With SCAN, we obtain for VSe (vanadium monoselenide) (Pnma) a power reflection coefficient at 589 nm of 46.95 %, an index of refraction n for 589 nm light of 3.386, an extinction coefficient at 589 nm of 2.509, an index of refraction n for 193 nm light of 1.748 and an extinction coefficient at 193 nm of 2.282.
With DFT-PBEsol, we obtain for Sr<sub>2</sub>SnPbH<sub>12</sub> (R-3) a power reflection coefficient at 589 nm of 33.97 %, an index of refraction n for 589 nm light of 3.514 and an extinction coefficient at 193 nm of 1.866.
Calculations on Co<sub>3</sub>Ni<sub>3</sub>GeSi<sub>5</sub> (Pmm2) with DFT-PBEsol yield a power reflection coefficient at 589 nm of 48.36 %, an index of refraction n for 589 nm light of 3.764, an extinction coefficient at 589 nm of 2.542, an index of refraction n for 193 nm light of 1.913 and an extinction coefficient at 193 nm of 2.800.
Calculations on ordered MgGa<sub>0.5</sub>Al<sub>0.5</sub>InO<sub>4</sub> (Cm) with HSE06+BSE yield a power reflection coefficient at 589 nm of 10.57 % and an index of refraction n for 589 nm light of 1.963.
Calculations on ZnHgV<sub>2</sub>O<sub>7</sub> (C2) with DFT (r2SCAN) (remark: doubtful: two programs disagree under PBEsol) yield a power reflection coefficient at 589 nm of 18.41 % and an extinction coefficient at 193 nm of 1.523.
With DFT-PBEsol, we obtain for a sodium substitutional on gallium (NaGa) in hexagonal gallium nitride (1 out of 18) a power reflection coefficient at 589 nm of 14.30 %, an index of refraction n for 589 nm light of 2.184, an extinction coefficient at 589 nm of 0.236 and an index of refraction n for 193 nm light of 2.713.
With DFT (r2SCAN), we obtain for ordered MgHf<sub>0.5</sub>Zr<sub>0.5</sub>RhGa (P-4m2) (remark: doubtful: the k-mesh, or the interpolation on it, may be too coarse) a power reflection coefficient at 589 nm of 42.60 %, an index of refraction n for 589 nm light of 2.939 and an extinction coefficient at 589 nm of 2.228.
Calculations on NaCl-type cadmium telluride with SCAN yield a power reflection coefficient at 589 nm of 40.42 %, an index of refraction n for 589 nm light of 4.315, an extinction coefficient at 589 nm of 0.848, an index of refraction n for 193 nm light of 1.113 and an extinction coefficient at 193 nm of 1.345. When CdTe (F-43m) is measured, the refractive index is 2.6 (at 10000 nm).
With DFT (r2SCAN), we obtain for LaPt<sub>4</sub>Al<sub>3</sub> (C2/m) a power reflection coefficient at 589 nm of 65.73 %, an index of refraction n for 589 nm light of 2.184, an extinction coefficient at 589 nm of 3.919 and an extinction coefficient at 193 nm of 1.635.
Calculations on Ba<sub>2</sub>Mg<sub>6</sub>Si<sub>3</sub> (P-62m) with DFT (r2SCAN) yield a power reflection coefficient at 589 nm of 49.45 %, an index of refraction n for 589 nm light of 4.294, an extinction coefficient at 589 nm of 2.439, an index of refraction n for 193 nm light of 0.623 and an extinction coefficient at 193 nm of 1.677.
Calculations on Sn<sub>5</sub>PbO<sub>8</sub> (P2/m) with DFT-PBEsol yield a power reflection coefficient at 589 nm of 20.18 %, an index of refraction n for 589 nm light of 2.608, an extinction coefficient at 589 nm of 0.228, an index of refraction n for 193 nm light of 1.842 and an extinction coefficient at 193 nm of 1.784.
Calculations on ZrFe2Sn (Fm-3m) with DFT (r2SCAN) (remark: doubtful: two programs disagree under PBEsol) yield a power reflection coefficient at 589 nm of 60.76 % and an extinction coefficient at 589 nm of 3.965.
With DFT (r2SCAN), we obtain for Ta<sub>3</sub>Ru (P4/mmm) a power reflection coefficient at 589 nm of 54.94 %, an index of refraction n for 589 nm light of 3.452 and an index of refraction n for 193 nm light of 1.711.
With v2-sregTM, we obtain for β-PtAl (remark: doubtful) a power reflection coefficient at 589 nm of 44.87 %, an index of refraction n for 589 nm light of 1.965, an extinction coefficient at 589 nm of 2.338 and an index of refraction n for 193 nm light of 2.167.
With DFT-PBEsol, we obtain for Ba2Pt2Au2BiAsSb2 (Pm) a power reflection coefficient at 589 nm of 46.38 %, an index of refraction n for 589 nm light of 2.957, an extinction coefficient at 589 nm of 2.530, an index of refraction n for 193 nm light of 1.508 and an extinction coefficient at 193 nm of 2.000.
With DFT (r2SCAN), we obtain for NbMoPt4 (Pmmm) a power reflection coefficient at 589 nm of 57.82 %, an index of refraction n for 589 nm light of 4.394, an extinction coefficient at 589 nm of 3.546, an index of refraction n for 193 nm light of 1.305 and an extinction coefficient at 193 nm of 2.230.
Calculations on Sc<sub>3</sub>Fe<sub>2</sub>RuSi<sub>3</sub> (Amm2) with DFT-PBEsol yield a power reflection coefficient at 589 nm of 51.43 %, an index of refraction n for 589 nm light of 4.011, an extinction coefficient at 589 nm of 2.815, an index of refraction n for 193 nm light of 1.776 and an extinction coefficient at 193 nm of 2.110.
Calculations on Zn<sub>2</sub>CdS<sub>2</sub>Se (Cmc2<sub>1</sub>) with SCAN0 yield a power reflection coefficient at 589 nm of 15.34 %, an index of refraction n for 589 nm light of 2.287, an extinction coefficient at 589 nm of 0.000, an index of refraction n for 193 nm light of 3.086 and an extinction coefficient at 193 nm of 1.148.
Calculations on Cd<sub>2</sub>Hg<sub>4</sub>S<sub>3</sub>Se<sub>3</sub> (Cm) with DFT-PBEsol yield a power reflection coefficient at 589 nm of 29.88 %, an index of refraction n for 589 nm light of 3.105, an extinction coefficient at 589 nm of 0.928, an index of refraction n for 193 nm light of 2.204 and an extinction coefficient at 193 nm of 1.445.
Calculations on NaHS (sodium hydrosulfide) (Pmc2<sub>1</sub>) with evGW0@r²SCAN yield a power reflection coefficient at 589 nm of 5.076 %, an index of refraction n for 589 nm light of 1.582, an extinction coefficient at 589 nm of 0.000, an index of refraction n for 193 nm light of 1.912 and an extinction coefficient at 193 nm of 0.136.
Calculations on EuOBr (europium oxybromide) (P4/nmm) with DFT-PBEsol yield a power reflection coefficient at 589 nm of 9.960 %, an index of refraction n for 589 nm light of 1.883, an extinction coefficient at 589 nm of 0.232, an index of refraction n for 193 nm light of 2.670 and an extinction coefficient at 193 nm of 1.194.
With DFT (r2SCAN), we obtain for CuNi2In (Cmcm) a power reflection coefficient at 589 nm of 57.17 %, an index of refraction n for 589 nm light of 2.388, an extinction coefficient at 589 nm of 3.290, an index of refraction n for 193 nm light of 1.403 and an extinction coefficient at 193 nm of 1.967.
Calculations on ordered Zr<sub>0.5</sub>Ti<sub>0.5</sub>NH (P4mm) with DFT-PBEsol yield a power reflection coefficient at 589 nm of 38.02 %, an extinction coefficient at 589 nm of 0.731, an index of refraction n for 193 nm light of 2.666 and an extinction coefficient at 193 nm of 2.124.
With rSCAN, we obtain for MgHfRhGa (F-43m) (remark: doubtful: the k-mesh, or the interpolation on it, may be too coarse) a power reflection coefficient at 589 nm of 37.73 %, an index of refraction n for 589 nm light of 2.787 and an extinction coefficient at 589 nm of 1.887.